Computed values

Compound & Space group & System & Method & Remark & top zone-centre optical mode [cm-1] \\
\hline
AuAl & P2$_1$3 & - & SevenNet-l3i5 (machine-learned potential) & without LO-TO splitting & 227 \\
FeVF6 & Fm-3m & - & DFT (r2SCAN) & not the ground state; doubtful: the cells may be in different spin or electronic states, so their differences needn't come from the stated change; without LO-TO splitting & 504 \\
CuAl$_2$Se$_3$Cl & Cm & - & SevenNet-0 (machine-learned potential) & without LO-TO splitting & 450 \\
LuCuSnS3 & P21/m & - & DFT (PBEsol) & without LO-TO splitting & 305 \\
Ba2CuAl & R3m & - & DFT (PBEsol) & without LO-TO splitting & 232 \\
Rb$_2$CaF$_4$ & I4/mmm & - & DFT (r2SCAN) & without LO-TO splitting & 441 \\
C$_5$N$_4$ & R3c & - & rVV10 & without LO-TO splitting & 2284 \\
Cu₂HgSnTe₄ & I4̄2m & - & DFT (PBEsol) & without LO-TO splitting & 184 \\
Cu$_2$CrS$_4$ & I-42m & at 4 GPa & rVV10 & without LO-TO splitting & 461 \\
SnIn & C2/m & - & DFT (PBEsol) & without LO-TO splitting & 116 \\
ScPt2Zn & I4/mmm & -2.25% uniaxial strain along [100] & DFT (r2SCAN) & without LO-TO splitting & 273 \\
Ga$_4$BP$_4$Sb & R3m & at 12 GPa & DFT (r2SCAN) & without LO-TO splitting & 625 \\